First-principles data

We ran transition-state theory on r2SCAN+rVV10 on the reaction [C2H3O2]* + MoCl5 → Cl* + [C2H3O2]MoCl4* at a full inhibitor layer of acetic acid (bound by AcOH → C2H3O2* + ½ H2; 5.6 per nm²) on pristine (100) surface of TiN (1.78 nm² cell, gas at 10 Pa) (remark: not checked against measurements; each molecule is taken to wait as the bound ion; from a constrained structure, not a true saddle; its electronic state is in doubt; with estimated vibrations) and found that its log10 of the reverse rate constant in s⁻¹ (400 °C) is 10.5. When the reaction CH3O3S* → CH3* + O3S* at a full inhibitor layer of methanesulfonic acid (bound by MeSO3H → CH3SO3* + ½ H2; 5.7 per nm²) on bare Ru(0001) (1.57 nm² cell) is calculated with transition-state theory on r2SCAN+rVV10 (remark: this method missed its lab check on layers' densities and losses; a product that is written as adsorbed lies loose; the products may lie far above their lowest places), the log10 of the reverse rate constant in s⁻¹ (250 °C) is 12.0. When the reaction O-H* + SiMe2(nOct)(NMe2) → O-SiMe2(nOct)* + HNMe2 (SiMe2(nOct)(NMe2) = (dimethylamino)dimethyl(octyl)silane) on amorphous Al₂O₃ with 7.2 OH/nm² (2.22 nm² cell, gas at 10 Pa) is calculated with transition-state theory on r2SCAN+rVV10 (remark: this method missed its lab check on sticking probabilities; a lower path may exist; one patch of a glass that a learned potential made; the slab has a lower form), the log10 of the reverse rate constant in s⁻¹ (250 °C) is -0.3 and the log10 of the reaction probability per collision (250 °C) is -5.5. We ran transition-state theory on optB88-vdW//r2SCAN+rVV10 on the reaction MoCl5 → MoCl4* + Cl* at a full inhibitor layer of bis(dimethylamino)dimethylsilane (bound by SiMe2(NMe2)2 → SiC4H12N* + C2H6N*; 1.3 per nm²) on clean tungsten (110) surface (1.48 nm² cell, gas at 10 Pa) (remark: not checked against measurements; an unconfirmed saddle; the inhibitors move aside, over an unknown barrier; with estimated vibrations) and found that its log10 of the reverse rate constant in s⁻¹ (400 °C) is 11.7 and its log10 of the reaction probability per collision (400 °C) is 0.0. We ran transition-state theory on r2SCAN+rVV10 on the reaction O-H* + HfCp(NMe2)3 → O-Hf(C5H5)(NMe2)2* + HNMe2 (HfCp(NMe2)3 = (cyclopentadienyl)tris(dimethylamido)hafnium) at a full inhibitor layer of 3-hexyne (bound by hexyne + H* → C6H11*; 2.5 per nm²), less one molecule per cell, on amorphous HfO₂ with 6.7 OH/nm² (1.19 nm² cell, gas at 10 Pa) (remark: not checked against measurements; a spectator ligand has slipped on or left its metal; one patch of a glass that a learned potential made; with estimated vibrations) and found that its log10 of the reverse rate constant in s⁻¹ (250 °C) is 12.6. When the reaction Mo(NtBu)2(NMe2)2 → Mo(NtBu)2(NMe2)* + NMe2* (Mo(NtBu)2(NMe2)2 = bis(tert-butylimido)bis(dimethylamido)molybdenum) at a full inhibitor layer of pyridine (bound by pyridine → C5H4N* + ½ H2; 4.6 per nm²), less one molecule per cell, on clean molybdenum (110) surface (1.54 nm² cell, gas at 10 Pa) is calculated with transition-state theory on optB88-vdW//r2SCAN+rVV10 (remark: not checked against measurements; from a constrained structure, not a true saddle; the top may be a constrained point on the way into the layer; with estimated vibrations), the log10 of the reverse rate constant in s⁻¹ (250 °C) is -1.1 and the log10 of the reaction probability per collision (250 °C) is -22.0. When the reaction NH2* + FC6H4NH2 → C6H5FN* + NH3 on amorphous Si3N4 with 4.3 NH2 and 4.3 NH per nm² (1.16 nm² cell, gas at 10 Pa) is calculated with transition-state theory on ωB97M-V//r2SCAN+rVV10 (remark: r2SCAN+rVV10 missed its lab check on sticking probabilities; its edge-sharing tetrahedra may be unusually reactive; one patch of a glass that a learned potential made; the slab has a lower form; with estimated vibrations), the log10 of the reverse rate constant in s⁻¹ (250 °C) is -5.1 and the log10 of the reaction probability per collision (250 °C) is -15.9. When the reaction HfCl4 → HfCl3* + Cl* at a full inhibitor layer of acetylacetone (enol) (bound by Hacac → C5H7O2* + ½ H2; 2.7 per nm²), less one molecule per cell, on clean copper (111) surface (1.48 nm² cell, gas at 10 Pa) is calculated with transition-state theory on optB88-vdW//r2SCAN+rVV10 (remark: not checked against measurements; with estimated vibrations), the log10 of the reverse rate constant in s⁻¹ (250 °C) is 11.6.